Task: estimate the r²SCAN result for a (102) slab of tetragonal LaRhAsN (space group P4/nmm) (terminated by half a plane of N over Rh).
Answer: surface energy 0.76 J/m2

Task: estimate the r²SCAN result for v_{Cu}× in famatinite Cu3SbS4 (space group I-42m) (site 2a at 0 0 0, Cu-rich).
Answer: unrelaxed formation energy 0.79 eV and change of net moment 0.0 μB

Q: What does r²SCAN give for a (10-10) slab of trigonal silver magnesium aluminum fluoride AgMgAlF6 (space group P-31c) (terminated by half a plane of Ag over 2 F)?
A: The outer atoms move out from slab middle (Ag) is 0.48 Å.

Task: estimate the r²SCAN result for n = 2 Ruddlesden–Popper Sr3Ti2O7.
Answer: formation energy -3.40 eV/atom

Task: estimate the PBE0 result for the (N_{O}–H_{i}) defect complex in tetragonal hafnium silicate (HfSiO4) (space group I4_1/amd).
Answer: metastable transition level above valence band (+2/+1) 1.58 eV and metastable transition level above valence band (+1/0) 1.53 eV

Q: What does HSE give for the (H_{i}–N_{i}) defect complex in aluminum nitride (AlN) (remark: H_i–N_i(-4) may not be converged)?
A: The binding energy (positive if they attract) (Fermi level at the conduction band's bottom) is -0.79 eV.

Q: What does r²SCAN give for a (110) slab of tetragonal magnesium orthotitanate (terminated by half a plane of Mg over MgTiO3, from the bulk band edges)?
A: The ionization potential is 6.57 eV.

Task: estimate the r2SCAN+U result for a random alloy of Fe0.25In1.75O3 (space group R-3c).
Answer: mean nearest neighbour distances (Fe–O) 2.09 Å and mean nearest neighbour distances (In–O) 2.19 Å

Q: What does r²SCAN give for a random solid solution of Sr4Hf0.714Ti2.286O10 (space group I4/mmm)?
A: The mean nearest neighbour distances (Hf–O) is 2.05 Å and the mean nearest neighbour distances (Ti–O) is 1.96 Å.

Task: estimate the r²SCAN result for the (112) surface of Hf2Ni3Rh3 (space group Pmmm) (ending in Hf2Ni3Rh3 over Hf2Ni3Rh3).
Answer: tensile surface stress averaged over directions 1.8 N/m

Q: What does r²SCAN give for the (100) surface of half-Heusler LiCdAs (space group F-43m) (ending in half a plane of LiCd over As, from the bulk band edges)?
A: The electron affinity is 3.09 eV.

Q: What does HSE give for In_{Zn} in tetragonal zinc bromide (ZnBr2) (space group I4_1/acd)?
A: The transition level above valence band (+1/0) is 2.91 eV, the transition level below conduction band (+1/0) is 1.60 eV, the transition level above valence band (0/-1) is 3.21 eV and the transition level below conduction band (0/-1) is 1.30 eV.